Calculated properties

alpha-Fe6Ga5 / r²SCAN / bulk modulus 136 GPa
SrCuSF in P4/nmm / r²SCAN+rVV10 / bulk modulus 78 GPa
CaFe2As2 in I4/mmm / r²SCAN / bulk modulus 62 GPa
Ni3PtAl4 in P4/mmm / r²SCAN / bulk modulus 183 GPa
Ta4FeGe in P4/nbm / r²SCAN / bulk modulus 210 GPa
Y2Hf2N3 in R-3m / r²SCAN / bulk modulus 180 GPa
LuPdGa2 in Cmcm / r²SCAN / bulk modulus 114 GPa
Te5O4F22 in I41/a / r²SCAN / bulk modulus 8 GPa